DFT results

[PET-OMAD-S (machine-learned potential)] BaSrAl4 (F-43m, No. 216), Ca at the Sr position (CaSr), 1 in 4: energy of substitution = -0.05 eV
[DFT (LDA)] Zn2GaPN4 (I-4, No. 82), (100) slab, 8.9 Å film: ionisation energy = 6.52 eV
[DFT-PBEsol] CuGaSeTe (I212121): bulk modulus = 63 GPa
[DFT-HSE06] Ag2B2SSe3 (C2, No. 5), (100) slab, 4.5 Å film: ionisation energy = 6.00 eV
[rVV10] TaWS2Te2 (P3m1) (remark: doubtful: the average over energy may be far from the value at the Fermi level itself, and can even change the other way): DOS near E_F (about ±0.4 eV) = 0.515 states/eV per atom
[DFT-PBEsol] Y3CuSnS7 (P63, No. 173), Bi at the S position (BiS) (site 1 of 3), 1 in 14 (remark: doubtful: the moment doesn't fit the electron count, so bands are partly filled on this k-mesh): net spin magnetisation per cell = 0.787 μ_B, largest on-site spin moment = 0.197 μ_B
[DFT (LDA)] AuNiBi2 (P-3m1, No. 164), (10-10) slab, 15.0 Å film: WF = 4.39 eV
[DFT-r2SCAN] MgCr2Te4 (Fd-3m, No. 227): unit-cell parameter a = 11.63 angstrom
[PET-MAD-S 1.6 (machine-learned potential)] Ge5Si2C (Pm, No. 6), As at the Ge position (AsGe) (site 3 of 5), 1 in 20: energy of substitution = 0.39 eV
[r2SCAN+D3(BJ)+SOC] La4PtSeS2 (P2/m, No. 10), neutral missing S atom (VS) (site 2 of 2), 32-atom cell, from the pure elements (remark: doubtful: it includes the strain energy of another functional's geometry): energy of formation = 5.47 eV
[HISS] Ba3LaS4 (P2/c, No. 13): DOS near E_F (about ±0.4 eV) = 0.255 states/eV per atom
[DFT-PBEsol] matlockite-type BaFI, (100) slab, 4.6 Å film: avg. NN distance r_NN = 2.844 angstrom, distance between the top and bottom atomic planes of the slab = 4.054 angstrom, shortest interatomic distance = 2.553 angstrom